Calculated properties

1. LuYAl2O6 (Pmma, #51), Pmma order with 67% unlike pairs: HSE06 (remark: doubtful: it includes the strain energy of another functional's geometry) total energy with respect to the Imm2-ordered phase 0.583 meV atom⁻¹
2. PbHg6S7 (R3m, #160): PET-OMat-S (machine-learned potential) (remark: without LO-TO splitting) highest phonon wavenumber at q = 0 (without LO–TO splitting) 262 cm-1